First-principles data

| Formula | Space group | Case | Functional | Remark | Defect formation enthalpy ΔH_f [eV] |
|---|---|---|---|---|---|
| rhombohedral LaRhPd2Al4 | #166 | neutral antisite Pd on the Rh sublattice, supercell size: 32 atoms, reference: pure elements | r²SCAN+SOC | - | 0.48 |
| CdMg4ZnO6 | Cm | neutral Cd interstitial, 36-atom cell, from the pure elements | DFT-r2SCAN | - | 4.31 |
| tetragonal PtCu6 | #139 | neutral C at an interstitial site, 35-atom cell, Pt-rich growth conditions | DFT-HSE06 | doubtful: it includes the strain energy of another functional's geometry | 2.06 |
| orthorhombic MgMoO4 (magnesium molybdate) | #63 | neutral Mg monovacancy, supercell size: 36 atoms, reference: pure elements | DFT-PBEsol | - | 9.79 |